Calculated properties

Compound  Symmetry  System  Theory  Remark  Result
cubic BAs  F-43m  Ta migration by the interstitial mechanism, path: the lowest for long-range travel, charge 0  r2SCAN  not checked against measurements  barrier height for migration 3.16 eV
zinc blende GaAs  F-43m  N-Sn pair (N_As–Sn_Ga), charge -1, atom: N with 3 Ga at 1.93 to 1.94 Å, part of the defect  r2SCAN  -  N Bader charge q (ground state) -1.37 e
a regular Hf-O bond near the interface of HfO2/nitrided SiO2 on Si(001)  -  1.1 Å into the amorphous SiO2 from interface 2, the first interface of SiO2 with HfO2, total charge 0, reaction: Hf-O + HF → Hf-F + H-O  RPBE  one path at one site in one model; may include a change elsewhere in the stack; no saddle lies above both ends; not checked against measurements  ΔE_TS vs. neutral site + HF(g) 2.11 eV
monoclinic ZrO2  P21/c  vanadium (V, which isn't a vacancy) on Zr's site, in its lowest form at each charge  r2SCAN  not checked against measurements  (0/+) thermodynamic transition level above the valence band edge 1.52 eV; pressure coefficient of ε(+1/0) − E_V -15 meV/GPa; pressure derivative of the (+1/0) level depth below the conduction-band minimum 15 meV/GPa
amorphous oxide of Ga and Zn in the atomic ratio 1:5  -  O atom (neighbours Zn at 1.82 Å (which has 4 O), Zn at 1.88 Å (4 O), Zn at 1.92 Å (4 O); 3.14 Å from the defect) at an O vacancy holding one H (charge +1; as H on metal; the missing O was bonded to 4 Zn; nearest metals Zn at 1.8 Å, Zn at 1.9 Å, Zn at 2.6 Å, Zn at 2.7 Å and Zn at 3.1 Å)  r2SCAN  such values missed their lab check; a learned potential made the glass  NQCC C_Q for ¹⁷O 4.50 MHz; quadrupolar asymmetry 0.32
gaseous TiH(iPr)3  -  name: hydridotriisopropyltitanium  ωB97M-V//ωB97X-D3(BJ)  -  weight of C-centered 2p orbitals in the vertical-ionization hole orbital 64 %; weight of H-centered 1s orbitals in the vertical-ionization hole orbital 18 %; weight of Ti-centered 3d orbitals in the vertical-ionization hole orbital 8 %; weight of Ti-centered 4s orbitals in the vertical-ionization hole orbital 6 %; √⟨r²⟩ of the orbital emptied upon vertical ionization 2.3 Å
NiAl  Pm-3m  O at a vacancy of Ni near Ni on Al's site  r2SCAN  not checked against measurements  formation energy relative to that of off-center O on Al's site -1.24 eV
Hf  P63/mmc  Ni diffusion via vacancies, on the Hf sublattice, in a pair with one Hf vacancy  PBEsol on r²SCAN geometries  the same calculation in r2SCAN missed its lab check on differences between solutes  activation energy of diffusion with equilibrium vacancies 2.97 eV; activation energy of diffusion at a fixed vacancy concentration 0.62 eV
zinc blende GaP  F-43m  Mg-O pair (Mg_Ga–O_P), charge -1, spin 1/2, about Cs symmetry, nucleus: Ga with 3 P at 2.36 to 2.38 Å, with the most spin  HSE06  the isotropic part lacks core polarization  smallest-magnitude principal value of the ⁶⁹Ga hyperfine tensor 1848 MHz; ⁶⁹Ga principal hyperfine coupling constant (second largest in magnitude) 1851 MHz; largest-magnitude principal value of the ⁶⁹Ga hyperfine tensor 2109 MHz
gas-phase addition Mo((CH3)3CN)2Cl2 + N2H4 → Mo((CH3)3CNH)((CH3)3CN)(NH2NH)Cl2  -  -  ωB97M-V//ωB97X-D3(BJ) (ωB97X-V for some structures)  not checked against measurements  enthalpy of the singlet transition state relative to the separated reactants at 298 K 55.5 kJ mol⁻¹
corundum (Al2O3)  -  N-Zr pair (N_O–Zr_Al), C1-symmetric defect with net charge 0  HSE06 at r²SCAN's lattice  -  mean N–Al distance (defect N to 2 Al neighbours) 1.861 Å
Si vacancy with added 3 H near the interface of pseudomorphic Si0.75Ge0.25 on Si(001)  -  3.4 Å from interface 1 on the Si0.75Ge0.25 side  HSE06  one site in one model; a nearby site is lower; a lower state of another sort isn't counted; not checked against measurements  binding energy (positive if bound) relative to 3 separate atoms of interstitial H 8.3 Å into the Si0.75Ge0.25 (Fermi level at the VBM of Si0.75Ge0.25) 5.31 eV